Relaxed structures from a DFT study of B on Al's site at the As core of the 90° Shockley partial in AlAs (F-43m)

They can include metastable forms and reference structures, such as a clean host or a free molecule. Learned potentials proposed many of the starting structures, and made any amorphous part.

The defect in the dipole's cell (Al287As288B), relaxed in r2SCAN:
576
Lattice="19.6482 -19.728 0.0167 22.0094 19.728 -0.0284 0 0 16.0645" pbc="T T T"
Al 22.734 -16.023 0.012
Al 18.013 -12.729 0.008
As 10.993 -10.267 0.022
As 17.988 -10.265 0.006
As 27.232 -7.005 0.004
Al 8.612 -6.125 0.018
As 29.605 -3.756 0.022
As 8.518 -3.669 0.018
As 22.801 -3.697 -0.002
Al 3.813 -2.864 0.009
Al 18.216 -2.866 0.002
Al 25.121 -2.868 -0.005
As 18.584 -0.423 -0.004
Al 1.099 0.417 0.012
Al 7.93 0.403 0.038
As 35.474 2.832 0.006
As 21.197 2.878 -0.003
Al 23.525 3.714 -0.005
Al 16.686 3.762 0.001
As 30.655 6.105 0.035
As 16.75 6.204 0.009
As 23.636 6.172 0.001
Al 19.047 7.004 0.003
Al 25.967 6.984 0.005
Al 32.99 6.971 0.002
As 26 9.448 0.001
As 19.061 9.457 0.008
Al 14.439 10.226 0.019
Al 21.362 10.283 -0.002
Al 28.328 10.278 0.012
As 14.37 12.671 0.034
As 21.315 12.743 -0.006
As 28.298 12.743 -0.005
Al 16.677 13.481 -0.02
Al 23.625 13.566 -0.011
As 23.509 16.025 -0.024
Al 18.879 16.827 -0.025
As 3.435 -0.417 0.07
Al 30.636 3.619 0.091
Al 31.919 -3.028 0.229
Al 13.977 0.622 0.253
As 32.472 -0.619 0.739
Al 11.651 0.61 1.361
As 34.774 -0.618 1.746
As 12.263 -3.573 1.86
As 28.853 -0.485 1.941
Al 24.376 0.426 1.935
As 10.969 2.937 1.921
As 16.976 -16.842 2.011
Al 19.292 -16.014 2.017
As 19.175 -13.556 2.015
As 26.064 -13.527 1.991
Al 14.483 -12.757 2.019
Al 21.488 -12.736 2.014
As 14.482 -10.275 2.013
As 21.455 -10.276 2.011
As 28.335 -10.278 1.998
Al 23.763 -9.45 2.012
Al 30.645 -9.513 2.002
Al 9.832 -9.398 2.034
Al 16.822 -9.443 2.015
As 30.625 -7.08 1.976
As 16.872 -6.974 2.018
As 23.798 -6.992 2.009
As 9.846 -6.906 2.023
Al 19.214 -6.159 2.009
Al 26.106 -6.187 2.009
Al 12.199 -6.058 1.954
As 5.029 -3.672 2.026
As 19.339 -3.695 2.019
As 26.199 -3.725 2.004
Al 35.145 -3.049 2.016
Al 21.678 -2.862 2.004
Al 28.505 -2.944 2.022
Al 14.707 -2.81 1.988
As 22.027 -0.411 1.987
Al 17.547 0.413 2.035
Al 39.317 0.432 1.966
As 4.226 2.868 1.999
As 17.767 2.875 2.01
As 24.698 2.875 1.992
Al 34.199 3.588 2.018
Al 20.069 3.707 2.011
Al 27.067 3.668 1.997
Al 6.489 3.753 1.963
Al 13.228 3.816 1.966
As 27.146 6.139 2.006
As 34.152 6.085 2.002
As 20.175 6.167 2.012
As 13.28 6.259 1.994
Al 8.712 7.009 1.958
Al 15.594 6.997 2.012
Al 22.485 7 2.01
Al 29.49 6.957 2.047
As 15.595 9.442 2.027
As 29.518 9.444 2.02
As 22.517 9.462 2.01
Al 17.893 10.257 2.012
Al 24.837 10.286 2.009
As 17.835 12.711 2.004
As 24.804 12.751 2.002
Al 20.134 13.545 1.997
Al 27.128 13.591 2.005
As 20.031 16.005 1.986
Al 22.32 16.847 1.982
As 21.984 19.302 1.983
Al 32.917 -6.313 2.112
Al 7.356 -2.792 2.06
As 15.272 -0.412 2.068
Al 4.642 0.421 2.054
As 7.022 -0.343 2.179
As 31.768 2.778 2.151
As 32.889 -3.876 2.265
Al 31.081 0.408 2.474
As 11.795 -0.384 3.676
Al 11.205 -2.757 3.929
As 38.111 -0.424 3.916
Al 27.708 0.409 3.899
Al 35.735 0.419 3.883
As 20.441 -16.853 4.023
Al 22.744 -16.026 4.027
As 15.68 -13.563 4.022
As 22.629 -13.569 4.022
Al 18.009 -12.737 4.022
Al 24.928 -12.746 4.015
As 10.997 -10.273 4.035
As 17.985 -10.275 4.021
As 24.885 -10.293 4.017
Al 20.308 -9.455 4.02
Al 27.187 -9.5 4.01
Al 13.323 -9.397 4.014
As 27.19 -7.059 4.017
As 20.353 -6.993 4.019
As 13.349 -6.907 3.994
Al 29.502 -6.345 4.025
Al 22.668 -6.163 4.017
Al 15.713 -6.119 4.027
Al 8.686 -6.007 4.034
As 29.495 -3.926 4.013
As 36.277 -3.773 4.047
As 15.81 -3.652 4.037
As 22.793 -3.703 4.013
As 8.715 -3.491 4.038
Al 3.789 -2.876 4.024
Al 18.194 -2.851 4.025
Al 25.109 -2.88 4.009
As 3.44 -0.423 4.016
As 25.406 -0.424 3.978
Al 1.121 0.421 3.997
Al 14.088 0.408 4.038
Al 20.925 0.421 4.029
As 28.219 2.832 4.033
As 14.315 2.886 3.965
As 21.213 2.875 4.013
As 35.452 2.861 4.007
As 7.564 3.013 3.997
Al 16.617 3.697 4.007
Al 23.542 3.708 4.005
Al 37.796 3.703 3.985
Al 9.864 3.785 3.95
As 9.854 6.232 3.961
As 16.711 6.158 4.021
As 23.651 6.173 4.011
Al 12.147 7.029 4.008
Al 19.016 6.977 4.016
Al 25.983 6.992 4.015
Al 32.995 6.964 4.018
As 19.039 9.436 4.019
As 12.136 9.468 4.018
As 26.025 9.466 4.012
Al 14.452 10.211 4.048
Al 21.343 10.269 4.015
Al 28.355 10.317 4.02
As 21.293 12.73 4.009
As 28.36 12.805 4.007
Al 16.702 13.497 4.032
Al 23.606 13.554 4.005
As 23.492 16.013 3.992
Al 18.875 16.85 3.984
As 18.584 -0.408 4.081
Al 30.626 3.625 4.148
As 30.652 6.108 4.081
As 14.426 12.647 4.09
Al 31.704 -3.047 4.267
Al 8.045 0.613 4.272
As 31.191 -0.629 4.801
Al 10.367 0.605 5.383
As 28.882 -0.629 5.782
As 34.806 -0.48 5.924
Al 39.299 0.421 5.935
As 10.978 2.941 5.938
As 16.957 -16.852 6.024
Al 19.28 -16.024 6.029
As 19.167 -13.564 6.032
As 26.062 -13.526 6.038
Al 14.518 -12.718 6.031
Al 21.482 -12.744 6.032
As 21.448 -10.284 6.031
As 28.336 -10.277 6.02
As 14.499 -10.248 6.02
Al 23.755 -9.46 6.024
Al 9.832 -9.402 6.042
Al 16.836 -9.435 6.029
As 16.885 -6.973 6.025
As 23.784 -7.005 6.029
As 9.845 -6.909 6.038
Al 19.225 -6.159 6.033
Al 26.092 -6.217 6.027
Al 12.196 -6.058 6.022
As 26.162 -3.765 6.025
As 5.006 -3.703 6.023
As 19.35 -3.7 6.024
As 12.253 -3.57 6.022
Al 28.47 -3.049 6.011
Al 21.687 -2.867 6.027
Al 35.121 -2.945 6.037
Al 7.321 -2.809 6.029
As 22.045 -0.419 6.03
Al 24.362 0.437 6.008
As 4.216 2.873 6.024
As 17.743 2.871 6.018
As 24.684 2.885 6.022
Al 13.259 3.748 5.986
Al 20.059 3.696 6.015
Al 27.039 3.69 6.026
Al 6.489 3.753 6.031
As 13.275 6.207 6.014
As 20.169 6.159 6.02
As 27.138 6.156 6.032
As 34.2 6.164 6.026
Al 8.714 7.005 5.981
Al 15.583 6.981 6.034
Al 22.482 6.989 6.017
As 22.513 9.451 6.019
As 29.513 9.46 6.036
Al 17.893 10.242 6.032
Al 24.833 10.273 6.018
As 17.844 12.693 6.04
As 24.794 12.736 6.009
Al 20.135 13.551 6.019
Al 27.117 13.569 6.008
As 20.03 16.015 5.997
Al 22.322 16.854 5.998
As 22 19.314 5.973
Al 30.641 -9.493 6.054
As 30.623 -7.056 6.096
Al 32.925 -6.302 6.118
Al 14.667 -2.788 6.062
As 6.748 -0.41 6.104
Al 4.474 0.411 6.062
Al 17.379 0.422 6.072
Al 34.277 3.7 6.05
Al 29.478 6.981 6.066
As 15.591 9.43 6.06
As 32.906 -3.861 6.196
As 14.993 -0.34 6.183
As 31.946 2.833 6.173
Al 32.595 0.454 6.486
As 10.221 -0.404 7.682
Al 10.839 -2.784 7.936
Al 27.955 0.385 7.934
Al 35.962 0.4 7.885
As 20.433 -16.853 8.04
Al 22.734 -16.023 8.044
As 15.684 -13.554 8.043
As 22.634 -13.561 8.04
Al 18.014 -12.729 8.044
Al 24.924 -12.701 8.032
As 17.989 -10.264 8.042
As 24.9 -10.251 8.034
Al 27.21 -9.458 8.027
Al 13.33 -9.424 8.032
Al 20.315 -9.445 8.043
As 13.374 -6.951 8.009
As 20.373 -6.982 8.049
As 27.233 -7.004 8.037
Al 8.612 -6.125 8.049
Al 15.726 -6.143 8.033
As 36.269 -3.797 8.027
As 8.518 -3.668 8.05
As 15.856 -3.686 8.028
As 22.806 -3.696 8.039
Al 3.813 -2.864 8.041
Al 18.216 -2.866 8.034
Al 25.128 -2.868 8.031
As 18.584 -0.423 8.026
As 25.566 -0.422 7.958
As 38.262 -0.435 7.974
Al 1.099 0.417 8.044
Al 20.901 0.426 8.014
As 28.25 2.833 8.015
As 35.475 2.834 8.041
As 7.629 2.88 8.012
As 21.197 2.878 8.027
As 14.401 3.023 8.014
Al 23.526 3.714 8.026
Al 37.802 3.712 8.017
Al 9.884 3.77 7.952
Al 16.686 3.761 8.03
As 9.852 6.215 7.984
As 16.751 6.204 8.038
As 23.636 6.172 8.031
Al 12.145 7.02 8.029
Al 19.047 7.004 8.032
Al 25.967 6.984 8.038
Al 32.991 6.973 8.037
As 26 9.448 8.032
As 19.061 9.456 8.038
Al 21.362 10.283 8.028
Al 28.328 10.278 8.044
As 21.315 12.743 8.023
As 28.298 12.743 8.026
Al 16.676 13.482 8.047
Al 23.625 13.566 8.019
As 23.509 16.026 8.007
Al 18.878 16.827 8.01
As 10.993 -10.266 8.055
Al 22.702 -6.161 8.057
Al 29.534 -6.221 8.14
As 29.608 -3.759 8.057
As 3.435 -0.417 8.103
Al 7.93 0.404 8.071
Al 30.637 3.625 8.135
As 30.654 6.109 8.072
As 12.123 9.475 8.062
Al 14.438 10.227 8.071
As 14.369 12.673 8.142
Al 31.92 -3.023 8.262
Al 13.977 0.621 8.281
As 32.477 -0.616 8.771
Al 11.652 0.607 9.392
As 34.777 -0.616 9.78
As 12.262 -3.574 9.891
As 16.98 -16.84 10.044
Al 19.296 -16.009 10.05
As 19.182 -13.551 10.049
As 26.067 -13.521 10.024
Al 21.496 -12.729 10.048
As 14.481 -10.276 10.046
As 21.469 -10.269 10.047
As 28.336 -10.278 10.03
Al 16.82 -9.443 10.05
Al 19.209 -6.157 10.05
Al 12.197 -6.058 9.985
As 26.208 -3.725 10.042
Al 21.676 -2.858 10.039
Al 14.705 -2.812 10.018
As 28.862 -0.539 9.994
As 22.024 -0.407 10.02
Al 24.373 0.427 9.968
Al 39.32 0.435 10
As 4.228 2.872 10.031
As 10.969 2.933 9.953
As 17.767 2.873 10.039
As 24.695 2.877 10.025
Al 20.069 3.707 10.04
Al 27.064 3.671 10.037
Al 6.491 3.757 9.996
Al 13.232 3.801 10.002
As 27.144 6.142 10.042
As 34.151 6.081 10.035
As 13.292 6.239 10.037
As 20.177 6.167 10.041
Al 8.716 7.01 9.992
Al 15.601 6.99 10.048
Al 22.486 7 10.04
As 22.519 9.462 10.039
Al 17.903 10.252 10.048
Al 24.838 10.288 10.039
As 17.857 12.707 10.047
As 24.807 12.753 10.032
Al 20.148 13.547 10.032
Al 27.13 13.593 10.036
As 20.035 16.007 10.018
Al 22.324 16.85 10.015
As 21.987 19.306 10.018
Al 14.482 -12.758 10.052
Al 30.619 -9.455 10.097
Al 9.831 -9.399 10.067
Al 23.779 -9.44 10.05
As 16.868 -6.973 10.054
As 23.856 -6.985 10.068
As 9.844 -6.906 10.055
Al 26.184 -6.185 10.081
As 5.03 -3.671 10.058
As 19.337 -3.693 10.052
Al 28.534 -3.022 10.098
Al 35.148 -3.046 10.053
Al 7.357 -2.792 10.091
As 15.272 -0.416 10.096
Al 4.644 0.425 10.086
Al 17.547 0.412 10.065
Al 34.197 3.584 10.053
Al 29.488 6.959 10.082
As 15.607 9.434 10.064
As 29.517 9.445 10.053
Al 32.856 -6.305 10.205
As 7.022 -0.343 10.211
As 31.766 2.765 10.189
As 30.504 -6.995 10.294
As 32.89 -3.87 10.299
Al 31.079 0.387 10.513
As 11.796 -0.387 11.708
As 38.114 -0.422 11.949
Al 27.705 0.392 11.925
Al 35.737 0.417 11.916
Al 24.953 -12.709 12.048
As 24.937 -10.243 12.05
Al 13.32 -9.399 12.047
Al 27.252 -9.432 12.043
As 13.344 -6.909 12.026
Al 22.683 -6.162 12.049
As 22.792 -3.701 12.044
Al 25.109 -2.88 12.04
Al 11.204 -2.759 11.961
As 3.443 -0.42 12.048
As 25.399 -0.425 12.009
Al 1.126 0.429 12.029
As 14.322 2.871 11.997
As 21.21 2.878 12.045
As 35.455 2.859 12.039
As 7.564 3.013 12.03
Al 16.621 3.689 12.039
Al 23.538 3.711 12.037
Al 37.799 3.704 12.018
Al 9.866 3.781 11.983
As 9.857 6.227 11.993
As 23.649 6.175 12.044
Al 12.152 7.015 12.041
Al 19.023 6.973 12.048
Al 25.98 6.997 12.046
As 12.148 9.451 12.05
As 26.023 9.47 12.044
Al 21.352 10.269 12.047
As 21.308 12.729 12.041
As 28.36 12.806 12.039
Al 23.616 13.557 12.037
As 23.496 16.016 12.024
Al 18.881 16.851 12.016
As 20.452 -16.842 12.055
Al 22.755 -16.009 12.059
As 15.682 -13.563 12.054
As 22.651 -13.547 12.054
Al 18.011 -12.735 12.054
As 10.994 -10.277 12.067
As 17.989 -10.272 12.053
Al 20.313 -9.451 12.052
As 20.363 -6.99 12.051
As 27.468 -6.966 12.052
B 29.497 -6.301 12.06
Al 15.705 -6.119 12.059
Al 8.685 -6.007 12.067
As 29.504 -4.173 12.064
As 36.284 -3.774 12.078
As 15.806 -3.651 12.069
As 8.715 -3.491 12.071
Al 3.792 -2.873 12.056
Al 18.19 -2.849 12.056
As 18.58 -0.406 12.113
Al 14.091 0.397 12.071
Al 20.92 0.424 12.06
As 28.216 2.819 12.065
As 16.72 6.149 12.053
As 30.65 6.102 12.113
Al 32.992 6.96 12.05
As 19.05 9.43 12.051
Al 14.46 10.208 12.08
Al 28.355 10.319 12.053
As 14.443 12.643 12.121
Al 16.715 13.498 12.064
Al 30.621 3.618 12.179
Al 31.672 -3.123 12.302
Al 8.045 0.613 12.304
As 31.174 -0.692 12.821
Al 10.367 0.603 13.416
As 30.504 -6.977 13.848
As 28.865 -0.689 13.788
Al 23.769 -9.451 14.05
Al 30.617 -9.44 14.025
As 23.839 -6.999 14.035
Al 26.167 -6.216 14.022
Al 28.482 -3.122 14.014
As 34.804 -0.486 13.954
Al 24.355 0.439 14.037
Al 39.301 0.423 13.967
As 10.98 2.937 13.97
Al 13.265 3.732 14.015
Al 20.059 3.696 14.05
Al 27.035 3.693 14.049
As 13.287 6.187 14.036
Al 8.717 7.004 14.011
As 24.797 12.737 14.044
Al 20.15 13.552 14.048
Al 27.118 13.57 14.042
As 20.035 16.016 14.028
Al 22.326 16.857 14.03
As 22.003 19.318 14.003
As 16.961 -16.849 14.055
Al 19.284 -16.02 14.061
As 19.173 -13.56 14.063
As 26.064 -13.521 14.07
Al 14.514 -12.722 14.062
Al 21.489 -12.738 14.062
As 14.496 -10.251 14.051
As 21.46 -10.277 14.059
As 28.338 -10.28 14.053
Al 9.831 -9.403 14.074
Al 16.833 -9.436 14.059
As 16.88 -6.974 14.054
As 9.844 -6.91 14.071
Al 32.861 -6.3 14.089
Al 19.217 -6.158 14.056
Al 12.194 -6.059 14.055
As 26.158 -3.767 14.056
As 5.007 -3.702 14.056
As 19.345 -3.699 14.053
As 12.252 -3.571 14.056
Al 21.682 -2.863 14.054
Al 35.126 -2.948 14.065
Al 7.322 -2.809 14.062
Al 14.666 -2.789 14.096
As 6.748 -0.41 14.136
As 22.039 -0.416 14.061
Al 4.476 0.415 14.094
Al 17.378 0.421 14.106
As 4.218 2.877 14.057
As 17.744 2.869 14.054
As 24.68 2.886 14.052
Al 34.271 3.688 14.08
Al 6.491 3.757 14.062
As 20.171 6.159 14.056
As 27.135 6.159 14.06
As 34.196 6.155 14.057
Al 15.59 6.973 14.063
Al 22.483 6.989 14.052
Al 29.477 6.98 14.096
As 15.604 9.421 14.085
As 22.516 9.452 14.054
As 29.512 9.46 14.068
Al 17.902 10.237 14.06
Al 24.835 10.275 14.052
As 17.866 12.689 14.061
As 32.913 -3.865 14.231
As 14.993 -0.342 14.219
As 31.941 2.806 14.196
Al 32.579 0.419 14.503
As 10.222 -0.404 15.715
Al 27.945 0.385 15.933
Al 35.957 0.397 15.915
As 13.374 -6.951 16.041
Al 22.7 -6.162 16.05
Al 29.533 -6.22 16.004
Al 10.839 -2.784 15.97
As 25.559 -0.424 15.985
As 38.259 -0.435 16.004
Al 20.901 0.425 16.049
As 28.248 2.833 16.029
As 7.629 2.88 16.043
Al 37.801 3.711 16.048
Al 9.884 3.769 15.984
As 9.852 6.214 16.015
Al 12.146 7.019 16.027
As 12.125 9.472 16.018
As 20.433 -16.853 16.072
As 15.684 -13.554 16.073
As 22.634 -13.561 16.072
Al 24.924 -12.701 16.065
As 24.899 -10.252 16.065
Al 27.21 -9.459 16.059
Al 13.329 -9.425 16.064
Al 20.314 -9.446 16.067
As 20.371 -6.983 16.062
Al 15.726 -6.143 16.065
As 36.271 -3.798 16.055
As 15.855 -3.686 16.062
As 14.402 3.023 16.051
